## vacant O site near the amorphous SiO₂/monolayer MoS₂ interface, 4.0 Å into the amorphous SiO2 from interface 2, at a site bonded to 2 Si
HSE06+D3(BJ) results
remark: one site in one model; shallow levels aren't counted
stable charge across the gap of monolayer MoS2: 0.00 e

## interstitial O near the interface of amorphous Al2O3 on monolayer MoS2, 0.2 Å into the monolayer MoS2 from interface 1, bonded to 1 S at charge 0, bonded to 1 Al + 1 S at charge -2
r²SCAN+rVV10 results
remark: one site in one model; shallow levels aren't counted; includes a wider rearrangement of the stack
stable charge across the gap of monolayer MoS2: 0.00 e